Within DFT-r2SCAN, YZrNi2 (Amm2, no. 38) (spin-orbit: if heavy) is found to have an electron-phonon resistivity at room temperature along the direction of highest conductivity of 33.56 uOhm cm, an electrical resistivity anisotropy ratio (max/min) of 1.53, a phonon contribution to the resistivity at 77 K from Ziman's formula with the r2SCAN functional and any spin-orbit coupling (SOC) correction of 7.28 uOhm cm, a (1/ρ)(dρ/dT) of the phonon-limited resistivity at room temperature in r2SCAN with any SOC correction of 0.350 % per K, a Drude momentum relaxation time of electrons at room temperature in r2SCAN, with any spin-orbit coupling correction included of 7.8 fs and a plasma frequency ω_p (r²SCAN, with any spin-orbit correction) of 4.06 eV.
Ti3Ru4Si (P4/mmm, no. 123) was studied in DFT-PBEsol, where its electron-phonon resistivity at room temperature along the direction of highest conductivity equals 13.63 uOhm cm, its electrical resistivity anisotropy ratio (max/min) equals 1.32, its phonon-limited electrical resistivity at 77 K from the Ziman formula equals 1.24 uOhm cm, its temperature coefficient of the phonon-limited resistivity at room temperature equals 0.405 % per K, its τ_Drude(300 K) equals 50.3 fs and its PBEsol plasma energy equals 2.56 eV.
Within DFT-r2SCAN, Sc3AsSe2 (Immm, no. 71) is found to have an electron-phonon resistivity at room temperature along the direction of highest conductivity of 21.17 uOhm cm.
Fe6Ga2B (Fm-3m, no. 225) was studied in DFT-PBEsol, where its electron-phonon resistivity at room temperature along the direction of highest conductivity equals 37.82 uOhm cm.
Within DFT-PBEsol, Zr2CBi (P63/mmc) is found to have an electron-phonon resistivity at room temperature along the direction of highest conductivity of 13.09 uOhm cm, an electrical resistivity anisotropy ratio (max/min) of 2.89, a phonon-limited electrical resistivity at 77 K from the Ziman formula of 2.84 uOhm cm, a temperature coefficient of the phonon-limited resistivity at room temperature of 0.374 % per K, a τ_Drude(300 K) of 9.6 fs and a PBEsol plasma energy of 5.51 eV.
Within DFT-PBEsol, Zr4C3O (Cmmm, no. 65) is found to have an electron-phonon resistivity at room temperature along the direction of highest conductivity of 14.64 uOhm cm, an electrical resistivity anisotropy ratio (max/min) of 1.28, a phonon-limited electrical resistivity at 77 K from the Ziman formula of 1.03 uOhm cm, a temperature coefficient of the phonon-limited resistivity at room temperature of 0.478 % per K, a τ_Drude(300 K) of 12.8 fs and a PBEsol plasma energy of 4.87 eV.
Sc5GeSe5 (C2/m, no. 12) was studied in DFT-PBEsol, where its electron-phonon resistivity at room temperature along the direction of highest conductivity equals 23.91 uOhm cm, its electrical resistivity anisotropy ratio (max/min) equals 1.27, its phonon-limited electrical resistivity at 77 K from the Ziman formula equals 3.25 uOhm cm, its temperature coefficient of the phonon-limited resistivity at room temperature equals 0.380 % per K, its τ_Drude(300 K) equals 21.6 fs and its PBEsol plasma energy equals 2.91 eV.
Ti3GaN (Cmcm, no. 63) was studied in DFT-PBEsol, where its electron-phonon resistivity at room temperature along the direction of highest conductivity equals 14.87 uOhm cm, its electrical resistivity anisotropy ratio (max/min) equals 5.41, its phonon-limited electrical resistivity at 77 K from the Ziman formula equals 2.54 uOhm cm, its temperature coefficient of the phonon-limited resistivity at room temperature equals 0.410 % per K, its τ_Drude(300 K) equals 12.8 fs and its PBEsol plasma energy equals 3.70 eV.
Hf2N (Pnnm, no. 58) was studied in DFT-r2SCAN, where its electron-phonon resistivity at room temperature along the direction of highest conductivity equals 17.38 uOhm cm, its electrical resistivity anisotropy ratio (max/min) equals 2.49, its phonon-limited resistivity at 77 K from the Ziman formula (r2SCAN) equals 3.78 uOhm cm, its phonon-limited (1/ρ)(dρ/dT) at room temperature from r2SCAN equals 0.404 % per K, its Drude mean free time of electrons at room temperature from the r2SCAN functional equals 10.9 fs and its intraband plasma energy at the r2SCAN level equals 4.00 eV.
Er2Ru3Si5 (Ibam, no. 72) was studied in DFT-PBEsol, where its electron-phonon resistivity at room temperature along the direction of highest conductivity equals 127.70 uOhm cm, its electrical resistivity anisotropy ratio (max/min) equals 3.08, its phonon-limited electrical resistivity at 77 K from the Ziman formula equals 35.42 uOhm cm, its temperature coefficient of the phonon-limited resistivity at room temperature equals 0.359 % per K, its τ_Drude(300 K) equals 11.3 fs and its PBEsol plasma energy equals 1.51 eV.
TiVB4 (P6/mmm, no. 191) was studied in DFT-r2SCAN, where its electron-phonon resistivity at room temperature along the direction of highest conductivity equals 7.58 uOhm cm.
Sr2Pd2Ag15 (R-3m) was studied in DFT-r2SCAN, where its electron-phonon resistivity at room temperature along the direction of highest conductivity equals 6.86 uOhm cm, its electrical resistivity anisotropy ratio (max/min) equals 1.39, its phonon-limited resistivity at 77 K from the Ziman formula (r2SCAN) equals 1.80 uOhm cm, its phonon-limited (1/ρ)(dρ/dT) at room temperature from r2SCAN equals 0.343 % per K, its Drude mean free time of electrons at room temperature from the r2SCAN functional equals 20.4 fs and its intraband plasma energy at the r2SCAN level equals 5.33 eV.
Ti5N2 (C2/c, no. 15) was studied in DFT-r2SCAN, where its electron-phonon resistivity at room temperature along the direction of highest conductivity equals 66.74 uOhm cm.
Within DFT-PBEsol, In3SnO6 (R-3, no. 148) is found to have an electron-phonon resistivity at room temperature along the direction of highest conductivity of 15.15 uOhm cm, an electrical resistivity anisotropy ratio (max/min) of 1.04, a phonon-limited electrical resistivity at 77 K from the Ziman formula of 0.76 uOhm cm, a temperature coefficient of the phonon-limited resistivity at room temperature of 0.478 % per K, a τ_Drude(300 K) of 26.9 fs and a PBEsol plasma energy of 3.44 eV.
Sc3P2 (Pnma, no. 62) was studied in DFT-r2SCAN, where its electron-phonon resistivity at room temperature along the direction of highest conductivity equals 34.31 uOhm cm.
Within DFT-PBEsol, NaCl-type HoSe is found to have an electron-phonon resistivity at room temperature along the direction of highest conductivity of 26.85 uOhm cm, an electrical resistivity anisotropy ratio (max/min) of 1.00, a phonon-limited electrical resistivity at 77 K from the Ziman formula of 5.87 uOhm cm, a temperature coefficient of the phonon-limited resistivity at room temperature of 0.342 % per K, a τ_Drude(300 K) of 4.0 fs and a PBEsol plasma energy of 6.77 eV.
Within DFT-r2SCAN, ScZr3N4 (Pm-3m, no. 221) is found to have an electron-phonon resistivity at room temperature along the direction of highest conductivity of 12.72 uOhm cm.
Within DFT-PBEsol, Ti4MoN4 (I4/m, no. 87) is found to have an electron-phonon resistivity at room temperature along the direction of highest conductivity of 20.74 uOhm cm, an electrical resistivity anisotropy ratio (max/min) of 2.66, a phonon-limited electrical resistivity at 77 K from the Ziman formula of 1.75 uOhm cm, a temperature coefficient of the phonon-limited resistivity at room temperature of 0.458 % per K, a τ_Drude(300 K) of 12.7 fs and a PBEsol plasma energy of 3.84 eV.
Zr4RhGa (I422, no. 97) was studied in DFT-r2SCAN, where its electron-phonon resistivity at room temperature along the direction of highest conductivity equals 41.26 uOhm cm.
SrPdCu (Imma) was studied in DFT-r2SCAN, where its electron-phonon resistivity at room temperature along the direction of highest conductivity equals 12.72 uOhm cm.
TiNb3C4 (Cmmm, no. 65) was studied in DFT-PBEsol, where its electron-phonon resistivity at room temperature along the direction of highest conductivity equals 17.40 uOhm cm, its electrical resistivity anisotropy ratio (max/min) equals 1.02, its phonon-limited electrical resistivity at 77 K from the Ziman formula equals 1.43 uOhm cm, its temperature coefficient of the phonon-limited resistivity at room temperature equals 0.449 % per K, its τ_Drude(300 K) equals 6.8 fs and its PBEsol plasma energy equals 6.41 eV.
Within DFT-PBEsol, Zr2SbO2 (I4/mmm, no. 139) is found to have an electron-phonon resistivity at room temperature along the direction of highest conductivity of 28.23 uOhm cm, an electrical resistivity anisotropy ratio (max/min) of 3.20, a phonon-limited electrical resistivity at 77 K from the Ziman formula of 3.97 uOhm cm, a temperature coefficient of the phonon-limited resistivity at room temperature of 0.420 % per K, a τ_Drude(300 K) of 16.6 fs and a PBEsol plasma energy of 2.84 eV.
Y5AlS4 (I4/m, no. 87) was studied in DFT-r2SCAN, where its electron-phonon resistivity at room temperature along the direction of highest conductivity equals 22.51 uOhm cm.
Within DFT-r2SCAN, LaSc2S4 (Cmcm, no. 63) is found to have an electron-phonon resistivity at room temperature along the direction of highest conductivity of 41.39 uOhm cm.
Within DFT-PBEsol, Ti4C3N (R-3m, no. 166) is found to have an electron-phonon resistivity at room temperature along the direction of highest conductivity of 11.95 uOhm cm, an electrical resistivity anisotropy ratio (max/min) of 1.50, a phonon-limited electrical resistivity at 77 K from the Ziman formula of 0.53 uOhm cm, a temperature coefficient of the phonon-limited resistivity at room temperature of 0.529 % per K, a τ_Drude(300 K) of 18.4 fs and a PBEsol plasma energy of 4.45 eV.
Within DFT-r2SCAN, Zr4GeN2 (Cmcm, no. 63) is found to have an electron-phonon resistivity at room temperature along the direction of highest conductivity of 37.64 uOhm cm.
Sc3Pt2In3 (P-62m, no. 189) was studied in DFT-PBEsol, where its electron-phonon resistivity at room temperature along the direction of highest conductivity equals 14.64 uOhm cm, its electrical resistivity anisotropy ratio (max/min) equals 3.26, its phonon-limited electrical resistivity at 77 K from the Ziman formula equals 4.81 uOhm cm, its temperature coefficient of the phonon-limited resistivity at room temperature equals 0.356 % per K, its τ_Drude(300 K) equals 10.1 fs and its PBEsol plasma energy equals 4.21 eV.
Within DFT-r2SCAN, Ti4GeN2 (Cmcm, no. 63) is found to have an electron-phonon resistivity at room temperature along the direction of highest conductivity of 27.24 uOhm cm.
Cu8In (I4/mmm) was studied in DFT-r2SCAN, where its electron-phonon resistivity at room temperature along the direction of highest conductivity equals 3.19 uOhm cm.
LaSc4Pd5 (P4/mmm, no. 123) was studied in DFT-PBEsol, where its electron-phonon resistivity at room temperature along the direction of highest conductivity equals 13.90 uOhm cm, its electrical resistivity anisotropy ratio (max/min) equals 4.87, its phonon-limited electrical resistivity at 77 K from the Ziman formula equals 3.87 uOhm cm, its temperature coefficient of the phonon-limited resistivity at room temperature equals 0.347 % per K, its τ_Drude(300 K) equals 11.2 fs and its PBEsol plasma energy equals 4.80 eV.
Within DFT-PBEsol, HfNb3C4 (C2/m) is found to have an electron-phonon resistivity at room temperature along the direction of highest conductivity of 21.03 uOhm cm, an electrical resistivity anisotropy ratio (max/min) of 1.07, a phonon-limited electrical resistivity at 77 K from the Ziman formula of 2.12 uOhm cm, a temperature coefficient of the phonon-limited resistivity at room temperature of 0.439 % per K, a τ_Drude(300 K) of 6.6 fs and a PBEsol plasma energy of 5.82 eV.
BaCuGa (P213) was studied in DFT-r2SCAN, where its electron-phonon resistivity at room temperature along the direction of highest conductivity equals 70.90 uOhm cm.